Calculations on Pt4Ti2ZrSi4 in Imm2, no. 44 with PET-OMat-S (machine-learned potential) yield a G_VRH of 74.16 GPa, a Young's modulus E in the Hill approximation of 195.6 GPa, a max. Γ phonon freq. (computed cell) of 477.3 cm^-1, an alloy formation enthalpy from the Immm parent compounds Zr3Pt4Si4 and Ti3Pt4Si4 of 28.62 meV/atom, a ν_VRH of 0.318 and a polycrystalline longitudinal sound velocity of 5.200 km s⁻¹.
With r2SCAN, we obtain for Al substituting for Ge in YPt2Ge in Pnma (1 in 8) a substitutional energy of -0.71 eV.
Calculations on a Rh5Cr(010) slab in Cmmm, no. 65 (film thickness 22.4 Å) with PBEsol yield a WF of 4.97 eV.
With PET-OMat-S (machine-learned potential), we obtain for a PtNi2F8(110) slab in C2/m, no. 12 (film thickness 10.8 Å) (remark: not the ground state) a γ_surf of 0.97 J/m².
Calculations on an In2PdLa3Mg3(10-10) slab in P-62m, no. 189 (film thickness 13.2 Å) with HSE06 yield a density of electronic states g(E) within roughly 0.2 eV on either side of the Fermi level of 0.891 states/eV per atom.
Calculations on P at the O position (PO) (3-fold site) in YSeO3F in P21/c, no. 14 (1-in-12 replacement) with HISS (remark: doubtful: the result may have an error that comes from the set-up or the analysis) yield a maximum site-projected spin moment of 0.425 μ_B.
With HSE06, we obtain for Ir8ReMn in P4/m, no. 83 a volume of 14.1 A^3/atom.
Calculations on a neutral vacancy on the O sublattice (VO) (site 6 of 6) in MnRbO2 in P-1, no. 2 (calculated in a cell of 24 atoms) with r2SCAN (remark: not the ground state; doubtful: the run may have ended in a false, metastable or unconverged electronic or spin state) yield a calculated max. energy gap near EF of 0.811 eV and a calculated highest occupied to lowest unoccupied eigenvalue gap of 0.811 eV.
Calculations on ZnAlGaSe4 in Imma with MACE-MPA-0+D3(BJ) (machine-learned potential) yield an E_form of -0.70 eV atom⁻¹.
Calculations on BNbO4 in F-43m, no. 216 with SevenNet-l3i5 (machine-learned potential) yield a G_VRH of 27.93 GPa, a Young's modulus E in the Hill approximation of 78.06 GPa, an elastic stiffness c11 of 152.4 GPa, an elastic stiffness c12 of 114.6 GPa, an elastic stiffness c44 of 36.31 GPa and a ν_VRH of 0.398.
With HSE06, we obtain for GaAlRh4FeAg in I-4m2, no. 119 (remark: doubtful: it includes the strain energy of another functional's geometry) an alloy formation enthalpy from the P4/mmm parent compounds AgFeRh4Al2 and AgFeRh4Ga2 of -0.723 meV/atom.
With r2SCAN, we obtain for BiSc4Te3 in Cmmm, no. 65 a volume of 26.0 A^3/atom.